First-principles data

Q: What does HSE give for Ni on Sn's site in rutile SnO2 (P42/mnm) (charge -2, spin 1, about D2h symmetry, nucleus: Sn with 6 O at 2.01 to 2.09 Å, 3.68 Å from the atom with the most spin, mean of 4 alike) (remark: the isotropic part lacks core polarization)?
A: The A(¹¹⁹Sn) principal value (smallest in magnitude) is -36.0 MHz, the principal ¹¹⁹Sn hyperfine coupling constant of intermediate magnitude is -36.5 MHz and the largest-magnitude principal value of the ¹¹⁹Sn hyperfine tensor is -40.8 MHz.

Q: What does HSE give for a pair made of tin substituting for silicon and copper in an interstitial position (Sn_{Si}–Cuᵢ) in alpha-quartz SiO₂ (charge +2, spin 1/2, about C1 symmetry, nucleus: Sn with 4 O at 1.86 to 2.00 Å, part of the defect, 2.98 Å from the atom with the most spin) (remark: the isotropic part lacks core polarization)?
A: The A(¹¹⁹Sn) principal value (smallest in magnitude) is 30.8 MHz, the principal ¹¹⁹Sn hyperfine coupling constant of intermediate magnitude is 35.8 MHz and the largest-magnitude principal value of the ¹¹⁹Sn hyperfine tensor is 36.9 MHz.